r²SCAN gives LiLuF4 (I41/a) a cohesion energy of 5.55 eV/atom.